Simulation summary

Crystal & Symmetry & Method & Result \\
\hline
CeSi & Pnma & r2SCAN & energy above the lowest-energy combination of other phases 11 meV/atom; DOS at E$_F$ 1.15 per eV per atom \\
CdI2-type HfSe$_2$ & - & r²SCAN+rVV10 & V/N 25.2 Å3/atom \\